{"compound": "K2Fe2O(BO3)2", "space_group": "P321", "method": "r2SCAN+U", "mean atoms-in-molecules (AIM) charge on K [e]": 0.88, "mean atoms-in-molecules (AIM) charge on Fe [e]": 1.85, "mean atoms-in-molecules (AIM) charge on B [e]": 2.41, "mean atoms-in-molecules (AIM) charge on O [e]": -1.47}
{"compound": "AgLa6Ni", "space_group": "I4/mmm, No. 139", "method": "r2SCAN", "V_zz at the Ni nucleus [×10²¹ V/m²]": -1.49, "quadrupole asymmetry parameter for nickel": 0.00, "abs(C_Q) for Ni [MHz]": 5.84, "max. NQR freq. (Ni) [MHz]": 2.92, "V_zz at the Ag nucleus [×10²¹ V/m²]": -4.90, "quadrupole asymmetry parameter for silver": 0.00}
{"compound": "In2Pd3Sc2", "space_group": "R-3m, No. 166", "method": "r2SCAN", "interband ε_2 at 3 eV": 12, "interband ε_2 at 5 eV": 10}
{"compound": "Ni3Y2Zn", "space_group": "Fmmm, No. 69", "method": "r2SCAN", "V_zz at the Zn nucleus [×10²¹ V/m²]": 7.72, "quadrupole asymmetry parameter for zinc": 0.04, "abs(C_Q) for Zn [MHz]": 22.8, "max. NQR freq. (Zn) [MHz]": 6.83}
{"compound": "Ca4Cu3Sb8", "space_group": "P-4m2, No. 115", "method": "r2SCAN+rVV10", "unscreened Drude ħω_p [eV]": 4.44, "lowest of the three principal unscreened plasma energies [eV]": 1.76, "lowest plasmon frequency [eV]": 2.76, "width of the transparent region above the plasmon frequency [eV]": 0.00, "plasmonic quality factor −ε_1/ε_2 at 633 nm": 1.1, "percentage of solar radiation absorbed by an opaque slab [%]": 36}
{"compound": "BaO4Y2", "space_group": "Fd-3m, No. 227", "method": "r2SCAN", "B/G ratio": 3.30, "longitudinal elastic wave velocity (v_l) [km s⁻¹]": 5.55, "transverse elastic wave velocity v_t [km s⁻¹]": 2.58, "average sound velocity [km s⁻¹]": 2.90, "Debye temperature T_D [K]": 332, "theoretical minimum κ_L [W/(m·K)]": 0.88}
{"compound": "AsCaCo", "space_group": "P4/nmm, No. 129", "method": "r2SCAN", "mean atomic volume [Å3/atom]": 18.9}
{"compound": "CuF6Pd", "space_group": "P-1, No. 2", "method": "r2SCAN", "elastic stiffness C44 [GPa]": 5.0, "elastic stiffness C55 [GPa]": 30.0, "elastic stiffness C66 [GPa]": 22.2, "elastic stiffness C14 [GPa]": 6.6, "elastic stiffness C15 [GPa]": 5.8, "elastic stiffness C16 [GPa]": 2.5}
{"compound": "CrFeSi", "space_group": "Cmmm, No. 65", "method": "r2SCAN", "ρ × λ (worst axis) [×10⁻¹⁶ Ω m²]": 83.8}
{"compound": "HfP", "space_group": "R3m, No. 160", "method": "r2SCAN", "closest Hf–P contact distance [angstrom]": 2.55}
{"compound": "Ca2YbCu2O4Cl2", "space_group": "I4/mmm", "method": "r2SCAN+U", "total DOS at the Fermi energy calculated with SOC [per eV per atom]": 0.53}
{"compound": "AsNaO5Pb", "space_group": "C2/c, No. 15", "method": "r2SCAN", "electronic band gap at the r2SCAN level without SOC [eV]": 1.85}
{"compound": "BaSrCaWO6", "space_group": "F-43m", "method": "r2SCAN", "conduction-band density-of-states effective mass [m0]": 2.5, "N_C (300 K) [cm⁻³]": 9.9e+19, "energy of the next conduction band above the lowest one [eV]": 0.78, "hole eff. mass [m0]": 2.4, "valence band DOS mass [m0]": 7.3, "valence band effective density of states N_v at room temperature [cm⁻³]": 4.9e+20}
{"compound": "Ag4CaIn2Sr", "space_group": "R-3m, No. 166", "method": "r2SCAN", "interband ε_2 at 3 eV": 6.0, "interband ε_2 at 5 eV": 4.3}
{"compound": "Ga3La2Rh4Sn", "space_group": "P-4m2, No. 115", "method": "r2SCAN", "DOS(E_F) [per eV per atom]": 0.52}
{"compound": "Ni6Si2P", "space_group": "P-62m", "method": "r2SCAN", "remark": "metallic, and in good metals electrons carry most of the heat", "B/G ratio": 3.14, "longitudinal elastic wave velocity (v_l) [km s⁻¹]": 6.38, "transverse elastic wave velocity v_t [km s⁻¹]": 3.01, "average sound velocity [km s⁻¹]": 3.39, "Debye temperature T_D [K]": 456, "theoretical minimum κ_L [W/(m·K)]": 1.4}
{"compound": "V7W2Mo2", "space_group": "C2/m", "method": "r2SCAN", "ρ × λ (worst axis) [×10⁻¹⁶ Ω m²]": 8.45, "current spin polarisation P [%]": 13}
{"compound": "C10H18FNO3", "space_group": "P21", "method": "r2SCAN+rVV10", "carbon 2p occupation number per atom": 2.8, "barycentre of the filled part of the C 2p band referenced to the valence band edge E_v [eV]": -4.70, "hydrogen 1s occupation number per atom": 0.7, "barycentre of the filled part of the H 1s band referenced to the valence band edge E_v [eV]": -4.69, "oxygen 2p occupation number per atom": 4.6, "barycentre of the filled part of the O 2p band referenced to the valence band edge E_v [eV]": -3.40}
{"compound": "Cl8NaPu2Tl", "space_group": "P2/m, No. 10", "method": "r2SCAN+U", "thallium 6s occupation number per atom": 2.0, "barycentre of the filled part of the Tl 6s band referenced to the valence band edge E_v [eV]": -3.16, "thallium 6p occupation number per atom": 0.7, "plutonium 6d occupation number per atom": 1.7, "plutonium 5f occupation number per atom": 5.2, "barycentre of the filled part of the Pu 5f band referenced to the valence band edge E_v [eV]": -0.49}
{"compound": "Br6InRb2V", "space_group": "I4/m, No. 87", "method": "r2SCAN+U+rVV10", "mean atomic volume [Å3/atom]": 31.7}
{"compound": "Ta3BC2", "space_group": "I4/mmm", "method": "r2SCAN", "V_zz at the B nucleus [×10²¹ V/m²]": -0.09, "quadrupole asymmetry parameter for boron": 0.00, "abs(C_Q) for B [MHz]": 0.092, "max. NQR freq. (B) [MHz]": 0.046, "V_zz at the C nucleus [×10²¹ V/m²]": 0.19, "quadrupole asymmetry parameter for carbon": 0.00}
{"compound": "Nb6CP2", "space_group": "C2/m", "method": "r2SCAN", "average interband contribution to Im(ε) in the 800–2500 nm range": 43}
{"compound": "AgCoTe2", "space_group": "R-3m, No. 166", "method": "r2SCAN+rVV10", "V_zz at the Te nucleus [×10²¹ V/m²]": 6.81, "quadrupole asymmetry parameter for tellurium": 0.00}
{"compound": "Li3PaTe6Ti2", "space_group": "C2/m, No. 12", "method": "HSE06", "calculated band gap [eV]": 0.92}